{"compound": "Heusler Co2GaMn", "system": "Ga-site Re (Re_Ga), 12.5% Re doping", "method": "LDA", "remark": "doubtful: the average over energy may be far from the value at the Fermi level itself, and can even change the other way", "spin polarization P close to the Fermi level [%]": 45.49}
{"compound": "Sr2OTe", "space_group": "Cmcm", "system": "(110) surface, 4.1 Å film", "method": "HSE06", "theoretical direct gap Eg,dir [eV]": 2.579}
{"compound": "S4Se2Sn3", "space_group": "P3m1, #156", "system": "Se-site Sb (Sb_Se) (site 1 of 2), 12.5% Sb doping", "method": "DD-PBE0", "remark": "doubtful", "M_tot per cell [μB]": 1, "maximum spin magnetic moment on a single atom [μB]": 0.322}
{"compound": "MoN3Ta2", "space_group": "Pmc2_1, #26", "method": "PBEsol", "θD from the mean sound velocity [K]": 490.8}
{"compound": "InGa2Te4", "space_group": "I-4", "system": "neutral Ga-on-In antisite, 35-atom cell", "method": "MS0", "density of electronic states g(E) within roughly 0.4 eV on either side of the Fermi level [states/eV per atom]": 0.478}
{"compound": "Ni5Pd", "space_group": "P-3m1, #164", "method": "PBEsol", "single-crystal elastic constant C13 [GPa]": 131.9, "single-crystal elastic constant C33 [GPa]": 395.8, "single-crystal elastic constant C44 [GPa]": 86.16, "maximum spin magnetic moment on a single atom [μB]": 0.706, "Poisson's ratio (Hill)": 0.307}
{"compound": "KNaO2Zn(001)", "space_group": "C2/c, #15", "system": "slab thickness = 6.7 Å", "method": "HSE06", "nearest-neighbor distance averaged over all atoms [angstrom]": 2.112, "z_max − z_min of the slab's atomic positions [angstrom]": 5.173, "closest atom–atom distance [angstrom]": 1.816}
{"compound": "LiErS2", "space_group": "R-3m", "method": "PBEsol", "remark": "doubtful: the run may have ended in a false, metastable or unconverged electronic or spin state", "ΔEf [eV per atom]": -1.71}
{"compound": "FeMnNi2", "space_group": "P4/mmm, #123", "method": "mBEEF", "net spin moment [Bohr magnetons per atom]": 1.89}
{"compound": "InGa2YSc2N6", "space_group": "Amm2", "method": "r2SCAN", "directionally averaged hole effective mass (harmonic mean) [m0]": 0.137}
{"compound": "Mg5Pt3", "space_group": "I4/mcm", "system": "(101) surface, 9.4 Å film", "method": "PBEsol", "theoretical band-gap energy [eV]": 0.00}
{"compound": "Ga2HfMo2", "system": "film, in (100) orientation,, thickness ≈ 10 Å, indices referred to the ordered cell, Sn substituted for the outermost Ga", "method": "PBEsol", "nearest-neighbor distance averaged over all atoms [angstrom]": 2.604, "geometric thickness (center to center of the outermost atoms) [angstrom]": 9.496, "nearest-neighbour distance from a substitution site to the rest of the slab [angstrom]": 2.758}
{"compound": "SSb2SeTe", "space_group": "Cm, #8", "system": "isolated sheet, 1-layer slab", "method": "r²SCAN+D3(BJ)", "cleaving energy [J m⁻²]": 0.33}
{"compound": "NPdTi2(11-20)", "space_group": "R-3m, #166", "system": "slab thickness = 5.9 Å", "method": "r2SCAN", "workfunction [eV]": 3.44}
{"compound": "BeSb2Si", "space_group": "I-42d, #122", "method": "SevenNet-l3i5+D3(BJ) (machine-learned potential)", "ΔEf [eV per atom]": 0.11}
{"compound": "AlHf2Pt2Sb", "space_group": "Fdd2, #43", "system": "neutral antisite Hf on the Pt sublattice (Hf_Pt), 24-atom supercell", "method": "HSE06", "theoretical E_gap (HOMO-LUMO) [eV]": 0.000}